Simulation summary

formula  space group  method  atomic volume [Å³ per atom]
trigonal Al3PAs2  P3m1  revPBE+D3(BJ)  21.4
monoclinic AlGaB2N4  Cm  SevenNet-0 (machine-learned potential)  8.4